* SrCeN2 (space group R-3m, No. 166): r²SCAN ρ_calc 6.04 g/cm^3, formation energy ΔEcp relative to the most competing phases 111 meV/atom, cohesive energy 5.12 eV atom⁻¹
* Fe2GaVO6 (space group R3): r²SCAN+U maximum magnetic moment on an individual atom 3.94 Bohr magnetons, net magnetization 0.93 T, min(E_non-FM) − EFM -118 meV per magnetic atom